Compound  Space group  Case  Method  Remark  Eigenvalue of A(²⁹Si) closest to zero [MHz]  Median-magnitude eigenvalue of A(²⁹Si) [MHz]  ²⁹Si principal hyperfine coupling constant of largest magnitude [MHz]
4H-SiC  P63mc  Cl on C's site next to Ti on Si's site, 4H polytype, charge -1, spin 1, on the quasi-cubic site of C and the quasi-cubic site of Si, about Cs symmetry, nucleus: Si with 4 C at 1.81 to 1.91 Å, 3.17 Å from the atom with the most spin, mean of 2 alike  HSE06 hybrid DFT  the isotropic part lacks core polarization  -6.72  -7.43  -8.72